DFT results

alpha-Ga (at a pressure of 5 GPa) was studied in PBEsol, where its phonon-limited resistivity at 300 K equals 11.1 μΩ cm. Experimentally, Ga (Cmce) at ambient pressure has a resistivity of 14.85 μΩ cm (295 K, residual resistivity subtracted).
MgSc (R-3m) was studied in LAK, where its density of states within about 0.4 eV of the Fermi level equals 0.902 states/eV per atom.
Ca₂N (R-3m) was studied in PBE, where its density of states within about 0.2 eV of the Fermi level equals 0.304 states/eV per atom, its mean Fermi velocity equals 4.571 10⁵ m/s, its shear modulus (Hill average) equals 15.15 GPa, its Young's modulus (Hill average) equals 39.66 GPa, its elastic constant C11 equals 100.7 GPa and its elastic constant C12 equals 28.15 GPa.
NiCuSn (P3m1) was studied in PET-OMat-S (machine-learned potential), where its formation energy equals 0.24 eV/atom.